DFT results

We ran r2SCAN on the (011) face of Cs3 N8 Si2 W2 [Pmm2] and found that its specific surface energy is 0.90 J/m^2.
When Ag5 Au1 Bi1 Cs12 Se4 Ta5 Te20 [F222] is calculated with r2SCAN+rVV10, the net spin moment is 0.00 Bohr magnetons per atom.
Measurements on SiSe2 (Ibam) find a density of 3.65 g/cm³. Measurements on SiSe2 (phase not stated) find a band gap of 2.4 eV. We ran HSE06+D3 on SiSe$_2$ (silicon(IV) selenide) [P4$_2$/nmc] and found that its calculated minimum direct band gap is 2.12 eV, its calculated E$_g$ (with SOC) is 1.80 eV, its calculated density is 4.42 g/cc and its formation energy with respect to competing phases is 43 meV/atom.
We ran r2SCAN+rVV10 on As1 Nd1 S1 [Pnma] and found that its calculated density is 6.16 g/cc and its electronic density of states at the Fermi level N(E$_F$) is 0.014 per eV per atom.
When Er2Rh9B6 [P6/mmm] is calculated with r2SCAN, the cell volume per atom is 13.4 Å^3/atom.
We ran r2SCAN+rVV10 on the (001) surface of CsLaTe4 [P4/nbm] and found that its specific surface energy is 0.33 J/m^2.
When BiCu3Al4O12 [Im-3] is calculated with HSE06, the calculated E$_g$ is 2.52 eV.
When CsRbCa2HfNb2O10 [P21/c] is calculated with r2SCAN, the net spin moment is 0.00 Bohr magnetons per atom.
Measurements on GeS (orthorhombic, Pnma) find a formation enthalpy of -69 kJ/mol. When GeS (germanium(II) sulfide) [R$\bar{3}$] is calculated with r2SCAN+rVV10, the heat of formation is -0.25 eV per atom.
We ran r2SCAN on Cs3 In1 O6 [R32] and found that its heat of formation is -1.00 eV per atom.
We ran r2SCAN on As8 Ca3 Fe8 La1 [P4/mmm] and found that its largest atomic magnetic moment is 2.80 μB and its magnetic energy difference ΔE = E$_{other}$ − E$_{FM}$ (lowest-energy other order) is -118 meV per magnetic atom.
We ran PBEsol on O5 Pd4 Sr1 [I4/m] and found that its net spin moment is 0.00 Bohr magnetons per atom.